Simulation summary

r2SCAN+rVV10 run on UPa₃Cs₃S₈ in R3̄m finished: magnetic moment = 0.0 μ_B/atom
r2SCAN+U run on CoHfF6 in R-3m finished: magnetic moment = 0.0 μ_B/atom